At the r2SCAN+U level, RbFeScF6 in #5 shows a site moments (Fe) of 3.49 μB.
According to r²SCAN, HfAlSi in Cmcm has a states at the Fermi level of 0.40 per eV per atom.
According to r2SCAN+rVV10, Ba2NiGa in #160 has a largest spin moment within a sphere of 0.06 μB.
According to r²SCAN, ScAl in #123 has a mean spins with what they induce (Sc) of 0.35 μB.
At the r²SCAN level, NbO(PO4) in Pnma shows a hole mass (along b) of 1.3 m_e, a hole mass (along c) of 3.6 m_e and a hole mass (along a) of 5.5 m_e.
According to r²SCAN, LaIrGa2 in #11 has an elastic constant (C11) of 181 GPa, an elastic constant (C12) of 108 GPa, an elastic constant (C13) of 73.9 GPa, an elastic constant (C22) of 104 GPa, an elastic constant (C23) of 61.3 GPa and an elastic constant (C33) of 94.0 GPa.
According to r²SCAN, Y3CuGa12 in #123 has a resistivity times mean free path along worst axis of 24.6 ×10⁻¹⁶ Ω m².
According to HSE06, AgCoF3 in #2 has a calculated least direct gap of 3.01 eV.